DFT results

According to scalar-relativistic r2SCAN, an isolated He⁰–Ca⁰ atom pair (lowest electronic state found, spin-unrestricted) has a N↑ − N↓ at 3.25 Å separation of 0.00, a N↑ − N↓ at 3.5 Å separation of 0.00 and a N↑ − N↓ at 3.75 Å separation of 0.00.
At the scalar-relativistic r2SCAN level, an isolated Zr⁰–Pd⁰ atom pair (lowest electronic state found, spin-unrestricted) (remark: spin-contaminated, so the true ground state's may differ) shows a N↑ − N↓ at 0.4 Å separation of 0.00, a N↑ − N↓ at 0.45 Å separation of 0.00 and a N↑ − N↓ at 0.7 Å separation of 2.
According to scalar-relativistic r2SCAN, an isolated Mg⁰–Ag⁰ atom pair (lowest electronic state found, spin-unrestricted) has a N↑ − N↓ at 2.2 Å separation of 1 and a N↑ − N↓ at 2.4 Å separation of 1.
At the scalar-relativistic MP2 level, an isolated F⁰–Mn⁰ atom pair (lowest electronic state found, spin-unrestricted) (remark: unlike r2SCAN's) shows a N↑ − N↓ at 0.6 Å separation of 0.00, a N↑ − N↓ at 0.7 Å separation of 0.00, a N↑ − N↓ at 1 Å separation of 0.00 and a N↑ − N↓ at 1.4 Å separation of 6.
At the scalar-relativistic ωB97M-V level, an isolated Li⁰–Mo⁰ atom pair (lowest electronic state found, spin-unrestricted) (remark: unlike r2SCAN's) shows a N↑ − N↓ at 0.5 Å separation of 1, a N↑ − N↓ at 1.1 Å separation of 1, a N↑ − N↓ at 1.2 Å separation of 1, a N↑ − N↓ at 1.3 Å separation of 1, a N↑ − N↓ at 1.4 Å separation of 1 and a N↑ − N↓ at 1.5 Å separation of 3.
At the scalar-relativistic r2SCAN level, an isolated Co⁰–Tl⁰ atom pair (lowest electronic state found, spin-unrestricted) shows a N↑ − N↓ at 1.4 Å separation of 0.00, a N↑ − N↓ at 1.6 Å separation of 2, a N↑ − N↓ at 1.8 Å separation of 2, a N↑ − N↓ at 2 Å separation of 2, a N↑ − N↓ at 2.2 Å separation of 2 and a N↑ − N↓ at 2.4 Å separation of 2.
At the scalar-relativistic MP2 level, an isolated Co⁰–Te⁰ atom pair (lowest electronic state found, spin-unrestricted) (remark: less sure, as one determinant describes the pair poorly; unlike r2SCAN's) shows a N↑ − N↓ at 2 Å separation of 1.
At the scalar-relativistic r2SCAN level, an isolated K⁰–Zr⁰ atom pair (lowest electronic state found, spin-unrestricted) shows a N↑ − N↓ at 1.3 Å separation of 3, a N↑ − N↓ at 1.4 Å separation of 3, a N↑ − N↓ at 1.5 Å separation of 3, a N↑ − N↓ at 1.6 Å separation of 3, a N↑ − N↓ at 1.8 Å separation of 3 and a N↑ − N↓ at 2 Å separation of 3.
At the scalar-relativistic Hartree-Fock level, an isolated Ne⁰–Mn⁰ atom pair (lowest electronic state found, spin-unrestricted) (remark: unlike r2SCAN's) shows a N↑ − N↓ at 0.35 Å separation of 1, a N↑ − N↓ at 0.4 Å separation of 3, a N↑ − N↓ at 0.9 Å separation of 3, a N↑ − N↓ at 1.2 Å separation of 5 and a N↑ − N↓ at 1.3 Å separation of 5.
According to scalar-relativistic r2SCAN, an isolated pair of neutral Cu and Br atoms (lowest electronic state found, spin-unrestricted) has a N↑ − N↓ at 2 Å separation of 0.00.
At the scalar-relativistic CCSD(T) level, an isolated Pd⁰–Ag⁰ atom pair (lowest electronic state found, spin-unrestricted) (remark: unlike r2SCAN's) shows a N↑ − N↓ at 1.2 Å separation of 3.
According to scalar-relativistic r2SCAN, an isolated H⁰–Ba⁰ atom pair (lowest electronic state found, spin-unrestricted) has a N↑ − N↓ at 1.8 Å separation of 1.